DFT results

a free-standing (011) film of 8 cation layers cut from non-polar orthorhombic (Pbcn) Hf0.5Zr0.5O2, indexed on a 4.9 × 5.7 × 5.2 Å cell, Hf and Zr in alternate planes, bare
functional: r2SCAN+rVV10
remark: not checked against measurements
cation interlayer distance d_7,8, counted from the higher-vacuum-level face: 1.553 Å

unsupported (001) nanosheet comprising 8 cationic layers of orthorhombic Pca21-ZrO$_{2}$, polar axis: c, substitution: O → 2 F, substitutions per face per cell: 2, cell area: 27 Å², face labels: by as-cut polarization
functional: r2SCAN+rVV10
remark: not checked against measurements; the film left that phase as it relaxed, and what it became depends on the search
interplanar spacing of cation planes 7 and 8, indexed from the surface the polarization points toward: 2.823 Å

unsupported (011) nanosheet comprising 8 cationic layers of orthorhombic Pca21-HfO$_{2}$, c-axis polarization, 1 NH$_{3}$ added to each side of the slab, in-plane cell area 37 Å²
functional: r2SCAN+rVV10
remark: not checked against measurements; it may have no barrier to the lower form; only metastable
interplanar spacing of cation planes 7 and 8, indexed from the surface the polarization points toward: 1.579 Å

free-standing (110)-cut slab of CaF₂-type CeO$_{2}$ (Fm-3m) containing 8 cation planes, HF adsorbed on both faces, 2 per 42 Å² on each
functional: r2SCAN+rVV10
remark: not checked against measurements; sensitive to the arrangement of H
cation interlayer distance d_7,8, counted from the higher-vacuum-level face: 1.807 Å